Formula	Method	Remark	Result
amorphous hafnium lanthanum scandium oxynitride (La/(Hf+La+Sc) = 0.29, Sc/(Hf+La+Sc) = 0.2, N/(N+O) = 0.5)	r²SCAN+rVV10	a learned potential made the glass; this method failed its lab check; its conductivities tend to be low	κ_AF at 600 K 0.857 W/m·K
amorphous Hf0.59Al0.29Zr0.12O1.86	r²SCAN+rVV10	a learned potential made the glass; this method failed its lab check; its conductivities tend to be low	κ_AF at 100 K 0.392 W/m·K; κ_AF at 150 K 0.559 W/m·K; κ_AF at 200 K 0.692 W/m·K; κ_AF at 250 K 0.792 W/m·K; κ_AF at 400 K 0.959 W/m·K; κ_AF at 500 K 1.01 W/m·K
amorphous Hf0.52La0.37Al0.11O1.76	r²SCAN+rVV10	a learned potential made the glass; this method failed its lab check; its conductivities tend to be low	κ_AF at 100 K 0.397 W/m·K; κ_AF at 150 K 0.536 W/m·K; κ_AF at 200 K 0.638 W/m·K; κ_AF at 250 K 0.710 W/m·K; κ_AF at 400 K 0.823 W/m·K; κ_AF at 500 K 0.856 W/m·K
amorphous Al0.59Ge0.41O1.71	r²SCAN+rVV10	a learned potential made the glass; this method failed its lab check; its conductivities tend to be low	κ_AF at 100 K 0.444 W/m·K; κ_AF at 150 K 0.643 W/m·K; κ_AF at 200 K 0.788 W/m·K; κ_AF at 250 K 0.893 W/m·K; κ_AF at 400 K 1.07 W/m·K; κ_AF at 500 K 1.13 W/m·K